[PET-MAD-S 1.6 (machine-learned potential)] AgIn2PS2 [I-4m2, tetragonal]: elastic constant C44 = 20.80 GPa, Poisson's ratio (Hill average) = 0.363, longitudinal speed of sound in a polycrystal = 4.096 km/s, transverse speed of sound in a polycrystal = 1.899 km/s, elastic Debye temperature = 217.8 K
[DFT-HSE06] Ag2HgGeTeS3 [Cm]: calculated band gap = 0.83 eV
[DFT-r2SCAN] Ra2ZrSnO6 [Fm-3m, cubic]: electron effective mass = 0.45 m_e
[DFT-r2SCAN] delafossite silver aluminium oxide [R-3m, rhombohedral]: bulk modulus = 175 GPa
[DFT-r2SCAN] MnCoIrSn [Pmmm, orthorhombic] (remark: doubtful: it relaxed to a cell whose proportions differ from the given one's by over 8%): magnetic moment = 1.28 μB/atom
[r2SCAN-L] BiGaS3 [P21/m] (remark: doubtful: it includes the strain energy of another functional's geometry): formation energy = -0.60 eV/atom
[DFT-r2SCAN] CdSn2Se2Te [P3m1, trigonal], +3% biaxial strain in (0001), no Poisson relaxation: mean distance to the nearest neighbour = 2.945 Å, shortest distance from Sn to its first shell of neighbours = 2.945 Å, longest distance from Sn to its first shell of neighbours = 3.250 Å
[PET-OMat-S (machine-learned potential)] HfZrW2V4Ge4 [I4mm, tetragonal]: formation energy = -0.32 eV/atom